Computed values

r2SCAN meta-GGA run on Pt8ZnAl2 [C2/m] finished: formation energy = -0.58 eV/atom
r2SCAN meta-GGA run on Li2AgRhBr6 [#146] finished: formation energy = -0.98 eV/atom
r2SCAN meta-GGA run on ScFe2 [Fd-3m] finished: formation energy = -0.16 eV/atom
r2SCAN meta-GGA run on ThPuH5 [#123] finished: formation energy = -0.58 eV/atom
r2SCAN meta-GGA run on Y6SiS4 [#63] finished: formation energy = -1.84 eV/atom
r2SCAN+rVV10 run on Ag2GaTeSe4 [P1] finished: formation energy = -0.18 eV/atom
r2SCAN+U run on NiCr3(PO4)4 [Pm] finished: formation energy = -2.29 eV/atom
r2SCAN meta-GGA run on Hf4ZrZn [#123] finished: formation energy = -0.06 eV/atom
r2SCAN meta-GGA run on AuZn2 [Cmcm] finished: formation energy = -0.18 eV/atom
r2SCAN meta-GGA run on Cu10In7 [#12] finished: formation energy = -0.05 eV/atom
r2SCAN meta-GGA run on Ga3Ge [#123] finished: formation energy = 0.25 eV/atom
r2SCAN+rVV10 run on Rb2Sc2NpSe6 [C2/m] finished: formation energy = -1.81 eV/atom
r2SCAN meta-GGA run on CaAu4Ga2 [#139] finished: formation energy = -0.43 eV/atom
r2SCAN meta-GGA run on Fe3Ga2Si3 [P-1] finished: formation energy = -0.15 eV/atom
r2SCAN+U+rVV10 run on CuAl2(SeO3)4 [P21/c] finished: formation energy = -1.54 eV/atom
r2SCAN meta-GGA run on Y2ZnSi [#11] finished: formation energy = -0.66 eV/atom